We ran r2SCAN+D3(BJ) on ordered CdI0.25Br1.75 [No. 6] (remark: doubtful) and found that its hole mass (harmonic mean over directions) is 0.818 m_e.

When MnAu4Ag [P4/mmm] is calculated with r2SCAN meta-GGA (remark: not the ground state), the density of states within about 0.2 eV of the Fermi level is 0.306 states/eV per atom, the spin polarisation near the Fermi level is -13.77 % and the largest spin moment on one atom is 4.341 μB.

When the (110) surface of LaYRuCu [F-43m] (12.2 Å film) is calculated with HSE06 hybrid DFT, the work function is 2.95 eV.

We ran r2SCAN+rVV10 on In substituting for Ni in NiSi2 [Fm-3m] (1 in 16) (remark: doubtful) and found that its density of states within about 0.4 eV of the Fermi level is 0.319 states/eV per atom.

When Sc4C2Bi [No. 166] is calculated with r2SCAN+SOC, the density of states within about 0.4 eV of the Fermi level is 0.553 states/eV per atom.

We ran r2SCAN meta-GGA on a two-dimensional crystal of Ti2CF2 MXene (number of layers: 1) and found that its computed band gap is 0.00 eV.

When Zr2TaSe2S3Te [Cm] is calculated with r2SCAN+rVV10, the energy of formation is -1.39 eV/atom.

When Hf incorporated on the Sc sublattice (Hf_Sc) (site 1 of 3) in YSc3Cu4 [No. 123] (1 in every 12 substituted) is calculated with DFT (PBEsol), the density of states within about 0.4 eV of the Fermi level is 0.842 states/eV per atom.

When Zr incorporated on the Ta sublattice (Zr_Ta) in KGeTaS5 [No. 2] (1 in every 6 substituted) is calculated with r2SCAN+rVV10 (remark: doubtful: it includes the strain energy of another functional's geometry), the substitution energy is -0.53 eV.

We ran BEEF-vdW on a (010)-oriented Bi2InSbTe6 surface [No. 44] (12.7 Å thick film) and found that its computed band gap is 0.00 eV.

We ran WC on Cu incorporated on the Ni sublattice (Cu_Ni) in half-Heusler ZrNiBi (1 in every 8 substituted) (remark: doubtful: the cell may not be fully relaxed) and found that its density of states within about 0.4 eV of the Fermi level is 0.732 states/eV per atom.

When a (010)-oriented La4N2O3 surface [No. 12] (3.7 Å thick film) is calculated with r2SCAN+rVV10, the ionization energy is 2.89 eV.

We ran DFT-LDA on Ga incorporated on the Mo sublattice (Ga_Mo) in TaWMo2Se8 [No. 44] (1 in every 4 substituted) (remark: doubtful: it includes the strain energy of another functional's geometry) and found that its substitution energy is 3.97 eV.

We ran DFT (PBEsol) on the (010) surface of SnGeBi2Se5 [Cm] (8.7 Å film) and found that its electron affinity is 4.37 eV.

We ran DFT (PBEsol) on SnSe (tin selenide) [No. 11] and found that its median energy of the optical transitions is 1.912 eV.

When a (11-20)-cut slab of Pt2ZnGe2 (film thickness ~9 Å, plane indexed on the ordered lattice) is calculated with HSE06 hybrid DFT, the computed band gap is 0.00 eV.

When a neutral S-on-Si antisite defect (S_Si) in Li2RaSiS4 [No. 121] (32-site supercell) is calculated with HSE06 hybrid DFT, the computed widest gap near the Fermi level is 1.805 eV and the computed gap between filled and empty levels is 1.805 eV.

We ran HISS on a neutral Rh vacancy (V_Rh) (site 2 of 3) in Sr2Rh4BiSb3 [No. 21] (30-site supercell) and found that its density of states within about 0.4 eV of the Fermi level is 0.476 states/eV per atom.

We ran r2SCAN+D3(BJ)-ATM on β-barium hexafluorozirconate and found that its computed band gap is 7.18 eV.

When a neutral Ru-on-Al antisite defect (Ru_Al) (next to 6 Al and 8 Ru) in Ru3PdAl4 [No. 47] (32-site supercell) is calculated with r2SCAN meta-GGA, the mean outward shift of the defect site's first shell of neighbours is -0.003 Å and the largest shift of a host atom is 0.041 Å.

We ran DFT (PBEsol) on a (100)-oriented BeAg2SnTe4 surface [No. 121] (6.1 Å thick film) and found that its electron affinity is 4.76 eV.

We ran HSE06 hybrid DFT on GaAl2BP4 [No. 156] and found that its computed smallest direct gap is 1.656 eV.

We ran r2SCAN+rVV10 on a (11-20)-oriented PdNi2InSb surface [No. 156] (8.4 Å thick film) and found that its density of states within about 0.2 eV of the Fermi level is 0.567 states/eV per atom.

We ran r2SCAN meta-GGA on the (110) surface of Sc2CuS [Cmcm] (10.5 Å film) and found that its surface energy is 1.49 J/m2.